Computed values

Q: What does B3LYP-D4/C-PCM with 12 explicit outer waters give for the monocation [Cr(C₂O₄)(H₂O)₄]⁺ in water solution (octahedral, quartet, ligand bound by 2 carboxyl O; ligand, in any protonation state: oxalate)?
A: The mean length of the Cr–O bonds to the ligand's carboxyl donors is 1.970 Å, the ⟨r(Cr–OH2)⟩ is 1.998 Å, the number of H-bonds donated to outer-shell waters is 8 and the total number of HBs accepted from the outer solvating waters is 3.

Q: What does RPBE on rescaled r²SCAN geometries give for the Oᵢ defect in TiSi (titanium monosilicide) (Pnma) (another low site, O next to 4 Ti and 2 Si, 1.91 Å from the nearest ideal Ti site) (remark: not checked against measurements)?
A: The ΔE without ZPE vs. the lowest-energy r2SCAN site (O next to 1 Si and 3 Ti) is 0.03 eV.

Task: estimate the LDA on r²SCAN+rVV10 geometries result for substitutional Gd_Hf defect at the (100) 180° domain wall of Pca2_1 Hf₀.₅Zr₀.₅O₂ (with the tetragonal pattern kept and the polar layers in register, cations ordered in planes that alternate along c, charge -1, defect at (0, 0, 0) of the non-polar parent's cell, one defect per 51 Å² of wall) (remark: not checked against measurements; the two domains differ here, though by symmetry they shouldn't; the fixed cell favours places midway through a step; uncorrected for its images' field, which can attract the wall).
Answer: trapping energy of the defect at the domain wall, positive if attractive -0.017 eV

Q: What does DFT (PBEsol) give for the band of the C-C stretch of CH bonded to two C and Hf (mixed with the bend of CH bonded to two C and Hf; the 2nd highest in wavenumber of 3 such; 6 modes per cell) at the reacting site after the step O-H* + Hf(MeCp)2Me(OMe) → O-Hf(MeCp)2(OMe)* + CH4 on α-cristobalite SiO2(101) with 4.9 single silanols per nm² (1.6 nm² cell) (remark: such values missed their lab check in r2SCAN+rVV10; the product may have lower forms)?
A: The intensity-weighted average harmonic wavenumber is 1383 1/cm.

Task: estimate the PBEsol ΔSCF on r²SCAN+rVV10 geometries result for a surface Ti atom (bonded to 5 O, and to Cl of the adsorbate; 0.7 Å below the adsorbate-free surface's top heavy atom; one of 3 alike) beside the adsorbed product of the step HfCl4 → HfCl3* + Cl* on clean (101) face of TiO₂ in the anatase structure (coverage 0.86 per nm²) (remark: its lab check passed, but had no case like this; its calibration, in a metal, may not carry over; the product may have lower forms; less sure, as electrons probably drifted into a level that the hole pulls down; less sure for a transition metal in a compound).
Answer: Ti 2p3/2 core ionization energy (relative to the vacuum level of the surface with no adsorbate, calibrated using one experimental peak) 463.02 eV

Q: What does r²SCAN-D4//ωB97X-D3(BJ) give for gaseous MoCl⁻ (septet, anion of: molybdenum monochloride) (remark: the quintet is spin-contaminated, so the true gap may differ much; a ground state's spin is unsure)?
A: The septet → quintet electronic energy change ΔEel is 0.45 eV.

Task: estimate the HSE06 on r²SCAN geometries result for an extra Zn atom in amorphous silicon oxycarbide with 9% C and no H (charge +1, Fermi level at mid-gap, mean over cells' lowest sites) (remark: not checked against measurements; the glass is a bond-switching model).
Answer: incorporation energy relative to an isolated Zn atom 0.76 eV

Task: estimate the r²SCAN ΔSCF on HSE06 geometries result for an O atom (bonded to 2 Si at 1.60 to 1.62 Å with an angle of 159°; 2.1 Å from the defect's centre; 2.5 Å into the amorphous SiO2 from the interface) at an O vacancy (charge 0; 0.4 Å into the amorphous SiO2 from the interface) in a stack of amorphous SiO2 on amorphous InGaZnO4 (model 2) (remark: atoms' shifts narrowly missed their lab check; one small model of the interface; includes a wider rearrangement of the stack).
Answer: defect-induced shift in the O 1s binding energy of the same atom -0.73 eV

Q: What does RPBE//rev-vdW-DF2 give for the Al(C₂H₅)₃* + TiCl₄* ⟶ Al(C₂H₅)₃Cl* + TiCl₃* step at the Al-terminated γ-TiAl (110) slab?
A: The ETS − EIS, with the reactants adsorbed separately as the initial state is 0.94 eV.

Task: estimate the RPBE result for a 3-atom Rh cluster on Rh(111) (lowest form found, unreacted with the surface) (remark: the same calculation in r2SCAN+rVV10 missed its lab check).
Answer: island binding energy per atom with respect to well-separated adatoms (> 0 if bound) 0.46 eV, energy to remove one atom from the cluster as an isolated adatom 0.84 eV, formation energy per atom relative to the bulk metal 0.88 eV and cohesive energy per atom of the adsorbed cluster, including its bonding to the surface, vs. free atoms (positive = bound) 4.10 eV

Task: estimate the hybrid DFT (HSE06) result for amorphous indium gallium zinc oxide (In:Ga:Zn = 5:1:3 in atomic ratio) with interstitial oxygen (at a site where it rests at charge 0 as a peroxide ion, with O bonded to In at 2.17 Å, In at 2.21 Å, and O bonded to Zn at 2.00 Å, Zn at 2.07 Å, Zn at 2.19 Å) (remark: a learned potential made the glass; not checked against measurements, and a related check on crystals missed; the RPA puts such levels lower in energy; one site in one model).
Answer: (2−/0) charge transition level below the CBM 0.92 eV

Q: What does LAK on r²SCAN geometries give for an O atom (bonded to 4 In and 1 Ga; to 3 In and 1 Ga without the defect; 3.42 Å from the defect) at interstitial H (charge -1; as H on metal; nearest metals Zn at 1.6 Å, Zn at 1.7 Å, In at 2.6 Å, In at 2.7 Å and In at 3.5 Å) in a-InGaZnO (In:Ga:Zn = 3:1:1) (remark: such values missed their lab check; a learned potential made the glass; usually not the lowest form at this charge; includes a lasting rearrangement of the glass; the sign means little, as η is near 1)?
A: The NQCC C_Q for ¹⁷O is 2.16 MHz.

Q: What does DFT (r2SCAN) give for B on Al's site next to O on N's site in wurtzite AlN (P63mc) (charge -1) (remark: such values missed their lab check)?
A: The N 1s binding energy shift relative to defect-free bulk in the initial-state approximation (single atom 5.2 Å from the defect centre) is -0.54 eV.

Task: estimate the DFT (r2SCAN) result for an In atom (bonded to 5 O and 1 H; to 6 O without the defect; 2.06 Å from the defect) (the higher in coupling of 2 such) at an O vacancy holding two H (charge 0; as two H on metals; the missing O was bonded to 3 In and 1 Ga; nearest metals Ga at 1.7 Å, In at 2.1 Å, In at 2.3 Å, In at 2.6 Å and Zn at 3.4 Å) in amorphous-phase InGaZnO₄ (remark: such values missed their lab check, which had only other elements; a learned potential made the glass; the sign means little, as η is near 1).
Answer: ¹¹⁵In C_Q 109 MHz and EFG tensor asymmetry 0.95

Task: estimate the PBEsol on r²SCAN+rVV10 geometries result for a T-phase (P42/nmc) Hf₀.₅Zr₀.₅O₂ (112) film with 5 layers of metal ions and vacuum on both sides (indexed on a 3.6 × 3.6 × 5.2 Å cell, Hf and Zr in alternate planes, bare) (remark: not checked against measurements).
Answer: ΔE_bulk of the parent phase relative to the m-phase (P21/c) 106.6 meV per cation

Q: What does r²SCAN+rVV10 give for wurtzite BeO with 41.7% Mg on the cation sublattice (stress-free, one quasi-random Be28Mg20O48 cell, single domain) (remark: not checked against measurements)?
A: The effective d33,f of a film clamped by its substrate, along c is 9.13 pm/V.

Task: estimate the hybrid DFT (HSE06) result for V_O + 2 H near the a-Al₂O₃/a-InGa₃Zn₂O₈ interface (0.4 Å into the amorphous Al2O3 from interface 2) (remark: one site in one model).
Answer: net spin magnetic moment in charge state +1 1 μ_B and largest local magnetic moment by Hirshfeld analysis, on H, charge state +1 0.23 μ_B

Task: estimate the r²SCAN on r²SCAN+rVV10 geometries result for intact adsorbed ZrCl4 on hydroxylated monoclinic HfO2(-111), with 2.3 terminal OH and 2.3 bridging OH per nm² (coverage 0.76 per nm²) (remark: at best metastable, as a reacted form is lower; a bond of the surface opens).
Answer: vacuum level (VL) shift due to the adsorbate, referenced to the adsorbate-free surface 0.76 eV

Task: estimate the r²SCAN+rVV10 result for a free-standing (-111) film of 6 cation layers cut from monoclinic (P21/c) HfO2 (bare, doped with 1 Ta for Hf and 1 N for O per 44 Å² cell, dopants in the outermost cation layer) (remark: this method missed its lab check).
Answer: segregation energy from the film's middle (negative if favorable) -0.433 eV per Ta

Q: What does r²SCAN+rVV10 give for the reaction Si3H8(g) → SiH(SiH3)2* + H* (dissociative adsorption) at the two atoms of one dimer (bare Ge and bare Ge) on clean Ge(001)-(2×1) surface (2.56 nm² cell) (remark: this method missed its lab check on barriers)?
A: The barrier height referenced to the adsorbed state is 0.47 eV, the apparent activation energy (TS relative to the separated reactants) is -0.28 eV, the reverse barrier height Eb,rev is 1.77 eV and the ΔE‡_overall, largest rise from any state to a subsequent one is 0.47 eV.

Q: What does ωB97X-D3(BJ) give for gaseous Ta(NH2)3⁺ (doublet, cation of: triamidotantalum)?
A: The Hirshfeld atomic charge of Ta is 0.88 e, the Hirshfeld q(NH2) per ligand is 0.04 e, the Hirshfeld spin population on the Ta atom is 0.99 and the Hirshfeld spin population on each NH2 ligand is 0.00.

Q: What does ωB97M-V//ωB97X-D3(BJ) give for the gas-phase dissociative ionization e⁻ + Nb(NEt2)2 → Nb(NEt2) + NEt2⁺ (rearranged) + 2 e⁻ (remark: not checked against measurements)?
A: The 0 K thermochemical threshold energy is 8.76 eV.

Q: What does r²SCAN-D4//ωB97X-D3(BJ) give for the gas-phase dissociative ionization e⁻ + Si(NMe2)(OMe)3 → Si(OMe)3 + NMe2⁺ + 2 e⁻ (remark: not checked against measurements; a ground state's spin is unsure; the ion is taken intact, though it has a lower isomer)?
A: The 0 K thermochemical threshold energy is 12.61 eV.

Q: What does ωB97M-V//ωB97X-D3(BJ) give for the gas-phase dissociation Ti(vinyl)4⁺ (rearranged) → Ti(vinyl)3⁺ + C2H3 (remark: not checked against measurements)?
A: The ΔE of dissociation at 0 K is 3.78 eV.